| crystal | symmetry | functional | atomic volume [Å³ per atom] |
|---|---|---|---|
| NiPtGe | P4/nmm, no. 129 | r2SCAN | 13.6 |